DFT results

| Formula | Space group | System | measured | Functional | Remark | Result |
|---|---|---|---|---|---|---|
| orthorhombic MgSn2O5 | Cmcm, No. 63 | (001) surface plane, 10.2 Å film | - | PBE+D3(BJ) | - | computed band gap Eg 0.9 eV |
| Si3N4 | - | (0001) film, about 7 Å thick, with Sb for the outermost N | - | LDA | - | valence band maximum below the vacuum level 5.5 eV |
| trigonal CsRbSnF6 | P3m1, No. 156 | (11-20) surface plane, 12.4 Å film | - | HSE | - | computed lowest direct bandgap 7.355 eV |
| BiSb3Te6 | - | sheet | - | GGA-PBEsol | - | computed largest eigenvalue gap in the neighborhood of the Fermi level 0.724 eV; computed highest occupied to lowest unoccupied eigenvalue gap 0.724 eV |
| ZrTi3Li4 | I4mm | - | - | GGA-PBEsol | - | D_calc 2.895 g/cc; average nearest-neighbor distance ⟨dNN⟩ 2.823 Å; a 4.059 Å; unit cell dimension c 18.28 Å; average nearest-neighbor distance around Zr (CN = 12) 2.966 Å; average nearest-neighbor distance around Ti (CN = 12) 2.944 Å |
| alpha-quartz SiO2 | P3221, No. 154 | (0001) surface plane, 5.5 Å film | SiO2 (amorphous): ionisation energy = 9.4 eV | PBE+D3(BJ) | - | valence band maximum below the vacuum level 8.5 eV |
| Pd5TlAs | P4/mmm | - | - | revTPSS | - | DOS within ~0.4 eV of EF 0.227 states/eV per atom |
| monoclinic ZrTiN2O | Cc, No. 9 | point defect Ti_Zr⁰, 30-atom cell, from the pure elements | - | LDA | doubtful: it includes the strain energy of another functional's geometry | energy of formation 1.4 eV |